Simulation summary

monoclinic AgGeTaO5(001) surface (C2/c), terminated by half a layer of AgGeO, with O beneath | r2SCAN | calculated surface gap 2.45 eV
cubic Ca2NF(210) surface (Fd-3m), Ca-terminated, with Ca2N2F2 beneath | r2SCAN | calculated surface gap 1.32 eV
defect chalcopyrite ZnAl2Se4(110) surface, terminated by half a layer of AlSe2, with ZnAlSe2 beneath | r2SCAN | calculated surface gap 1.75 eV
Dy2ZrS5 (Pnma), (001) surface, ending in S over 3 S | r2SCAN (remark: 4f levels left out) | calculated surface gap 1.53 eV
In2Se5 (I4/m), (100) surface, ending in 2 Se over In2Se | r2SCAN+rVV10 | calculated surface gap 1.44 eV
CaCo(CO3)2 (R-3), (0001) surface, ending in half a plane of Co over CO3 | r2SCAN+U | calculated surface gap 2.90 eV
trigonal Sr3ZnNb2O9(10-11) surface (P-3m1), terminated by half a layer of ZnO2, with SrO beneath | r2SCAN | calculated surface gap 2.87 eV
cubic Ga3AlP4(210) surface (P-43m), terminated by half a layer of GaAl, with 2 P beneath | r2SCAN | calculated surface gap 1.35 eV